Compound; Symmetry; System; Theory; Remark; Result; observed
PbBiAsSe5; P-1; -; DFT (r2SCAN); -; bulk modulus 15 GPa; -
K5H4F; R-3m, rhombohedral; -; DFT-PBEsol; -; "photon energy at which the absorption coefficient reaches 10 μm⁻¹ 3.547 eV; 589 nm reflectivity 7.448 %; refractive index at a wavelength of 589 nm 1.751; extinction coefficient k at 589 nm 0.000; refractive index at a wavelength of 193 nm 1.201; extinction coefficient k at 193 nm 0.605"; -
Co2RuNiCu3; Fmm2; I4mm order with 0% unlike pairs; DFT (r2SCAN); -; theoretical E_gap 0.0 eV; -
MnAg5; Cmmm, orthorhombic; -; DFT-PBEsol; -; softest optical mode frequency at q = 0 (negative if unstable) 99.93 1/cm; -
NbRu2In; Fm-3m; -; PBEsol+DMFT; -; "largest paramagnetic-state d-shell local moment at long times 0.000 Bohr magnetons; maximum short-time (τ = 0) d-shell moment 1.650 Bohr magnetons"; -
TiNi6Ge; P4/mmm; -; PET-OMat-S (machine-learned potential); -; "G_VRH 89.46 GPa; E_VRH 232.1 GPa; elastic constant C11 274.7 GPa; elastic constant C12 150.3 GPa; elastic constant C13 149.9 GPa; elastic constant C33 269.0 GPa"; -
red lead (Pb3O4); Pbam, orthorhombic; -; TPSS; -; median optical transition energy 5.218 eV; -
FrCsMnF5; Pmmm, orthorhombic; with the lattice vectors of FrRbMnF5; DFT (r2SCAN); doubtful; hole effective mass (harmonic mean over directions) 2.659 m0; -
AuCu5Sn6; P-3m1; -; DFT (r2SCAN); -; "length of lattice vector a 4.173 Å; unit-cell parameter c 15.40 Å; calculated density 8.774 g/cm^3; average nearest-neighbour interatomic distance 2.619 Å"; -
Ni3GeSe2; P6_3/mmc, hexagonal; with the lattice vectors of Ni3GeTe2; PBEsol+DMFT; -; "largest paramagnetic-state d-shell local moment at long times 0.168 Bohr magnetons; maximum short-time (τ = 0) d-shell moment 1.032 Bohr magnetons; m*/m_band 1.469"; -
IrAuCu4; Pmmm, orthorhombic; -; vdW-DF3-opt1; -; average DOS within approximately ±0.2 eV of the Fermi level 0.718 states/eV per atom; -
H4CuO2F2; C2/m, monoclinic; -; HSE12s; -; net magnetic moment μ 0.1 Bohr magnetons per atom; -
Sc4CGa2; I4/mmm, tetragonal; with the lattice vectors of Y4CGa2; hybrid DFT (HSE06); -; "elastic constant C44 9.08 GPa; Voigt-Reuss-Hill Poisson ratio ν_VRH 0.043; longitudinal wave velocity of the polycrystalline aggregate 3.272 km s⁻¹; transverse sound velocity vt of the polycrystalline aggregate 2.261 km s⁻¹; Debye characteristic temperature from elastic data 253.6 K"; -
neptunium antimonide (NpSb); P4/mmm, tetragonal; -; PBEsol+SOC; -; "average DOS within approximately ±0.2 eV of the Fermi level 1.882 states/eV per atom; highest spin moment of any atom 3.721 Bohr magnetons; maximum on-site orbital magnetic moment (absolute value) 3.315 Bohr magnetons"; NpSb (Fm-3m): ordered moment 2.5 μB (for Np, 4.2 K)
MnCu2SO6; R3, rhombohedral; -; CHGNet 0.3.0 (machine-learned potential); -; softest optical mode frequency at q = 0 (negative if unstable) -39.99 1/cm; -
VNi6Si; P4/mmm, tetragonal; uniaxial [100] strain of -1.6%; DFT (r2SCAN); -; cell volume per atom 11 Å^3/atom; -